[HSE06+D3] Bi4CdSe7 (space group #164): atomic volume = 26.4 Å3/atom
[r2SCAN meta-GGA] MAX-phase Mo2GaC (10-10) surface: E_ads(O) from r2SCAN = -0.88 eV, E_ads(N) from r2SCAN = -0.71 eV, E_ads(N) − E_ads(O) (r2SCAN) = 0.17 eV